First-principles data

## interstitial H near the SiO2/Al0.25Ga0.75N interfaces on both polar faces, a-SiO2, 3.6 Å from interface 1 on metal-polar Al0.25Ga0.75N(0001), 1 O neighbours for q = +1, 1 Si neighbours for q = -1
HSE results
remark: one site in one model; a metastable level; the defect moves or rebonds away from this site; not converged with the cell's size; this method missed its lab check; includes rebonding
defect level above the Al0.25Ga0.75N VBM for a change of charge from 0 to -1 with atoms frozen in the initial-state geometry: 2.74 eV
relaxation energy after the vertical transition from charge 0 to -1: 1.32 eV
defect level above the Al0.25Ga0.75N VBM for a change of charge from -1 to 0 with atoms frozen in the initial-state geometry: 0.15 eV
relaxation energy after the vertical transition from charge -1 to 0: 1.27 eV
configuration-coordinate difference ΔQ between the 0 and -1 charge states: 8.9 amu^½ Å